Simulation summary

When a neutral Ti vacancy in orthorhombic Pd1 Pt1 Ti2 (space group Cmmm, no. 65) (32-atom cell, from the pure elements) is calculated with r²SCAN, the formation enthalpy is 1.8 eV.